Calculated properties

SevenNet-l3i5+D3(BJ) (machine-learned potential) predicts that Zn substituting for Au (6-fold site) in Au2BrI (space group Cmme) (1 in 16) has a ΔE_sub of -0.81 eV.
HSE06 gives C substituting for Si in MoSi2Zr2 (space group P4/mbm) (1-in-12 replacement) a ΔE_sub of 2.19 eV.
r²SCAN gives Pb substituting for Ga in GaW3 (space group Pm-3n) (1-in-8 replacement) a ΔE_sub of 3.15 eV.
r²SCAN gives Sb substituting for Pb (site 3 of 3) in Hf2O9Pb3Sn (space group P3m1) (1-in-9 replacement) a ΔE_sub of 2.61 eV.
MACE-MPA-0 (machine-learned potential) gives Na substituting for Ba (site 2 of 3) in γ-Ba4O9Ta2 (space group P63/m) (1-in-8 replacement) a ΔE_sub of 2.12 eV.
SevenNet-0 (machine-learned potential) predicts that Pb substituting for Ga in Al3Ga2SnSr5 (space group P-6m2) (1-in-6 replacement) has a ΔE_sub of 0.08 eV.
r²SCAN gives Fe substituting for Pt (site 2 of 4) in Zr2NbPt9 (space group P4/mmm) (1 in 18) a ΔE_sub of 1.56 eV.
HSE06 gives Sb substituting for Pb (site 1 of 4) in Pb4S3Te (space group Pm) (1 in 16) (remark: doubtful: it includes the strain energy of another functional's geometry) a ΔE_sub of 1.41 eV.